According to r2SCAN, Pt2EuSr (Cmcm, No. 63) has a volume of 25 Å³ per atom.
At the rev-vdW-DF2 level, Ta3Cs2I5Cl4 (C2/m, No. 12) shows a volume of 35 Å³ per atom.